{"formula": "ordered In₀.₅Ga₀.₅P₀.₅Sb₀.₅", "sg": "Pmm2", "xc": "DFT (r2SCAN)", "calculated minimum direct band gap [eV]": 0.241}
{"formula": "ZrRhSb", "sg": "F-43m", "xc": "hybrid DFT (HSE06)", "calculated minimum direct band gap [eV]": 2.537}
{"formula": "GeSi5N8", "sg": "F-43m", "xc": "hybrid DFT (HSE06)", "calculated minimum direct band gap [eV]": 4.917}
{"formula": "Ge₄Sn₂S₄TeSe", "sg": "Cm", "xc": "DFT-PBEsol", "calculated minimum direct band gap [eV]": 0.206}
{"formula": "Ga₂InP₂As", "sg": "I-4m2", "case": "at 0.5 GPa", "xc": "hybrid DFT (HSE06)", "calculated minimum direct band gap [eV]": 1.644}
{"formula": "CdB₂O₄ (cadmium metaborate)", "sg": "Cccm", "xc": "AM05", "calculated minimum direct band gap [eV]": 3.144}
{"formula": "ordered Sr₀.₅Ca₀.₅Sc₂O₄", "sg": "F-43m", "case": "biaxially strained by +1.5% in the (110) plane", "xc": "revTPSS", "calculated minimum direct band gap [eV]": 4.059}
{"formula": "KRbMg2As2", "sg": "P4mm", "xc": "hybrid DFT (HSE06)", "calculated minimum direct band gap [eV]": 1.902}
{"formula": "ordered Mg₀.₂₅Cd₀.₇₅S", "sg": "R3m", "xc": "DD-RSH-CAM", "calculated minimum direct band gap [eV]": 3.068}
{"formula": "ordered AlAs₀.₅Sb₀.₅", "sg": "P-4m2", "xc": "SCAN", "calculated minimum direct band gap [eV]": 0.966}
{"formula": "Lu5InWO12", "sg": "P1", "xc": "hybrid DFT (HSE06)", "calculated minimum direct band gap [eV]": 4.393}
{"formula": "Mg3Hf2TiIr3Ga3", "sg": "Imm2", "case": "+3.6% biaxial strain in the (001) plane", "xc": "DFT (r2SCAN)", "calculated minimum direct band gap [eV]": 1.339}
{"formula": "MgP₂O₆ (magnesium metaphosphate)", "sg": "C2/m", "xc": "optB88-vdW", "calculated minimum direct band gap [eV]": 5.195}
{"formula": "TiSrBr₆", "sg": "R-3m", "xc": "hybrid DFT (HSE06)", "calculated minimum direct band gap [eV]": 2.758}
{"formula": "Pb₂YSbO₆", "sg": "C2/m", "case": "+1.5% [001]/[010] shear strain", "xc": "DFT (LDA)", "calculated minimum direct band gap [eV]": 2.327}
{"formula": "HgZn₂STe₂", "sg": "Imm2", "xc": "DFT-PBEsol", "calculated minimum direct band gap [eV]": 0.213}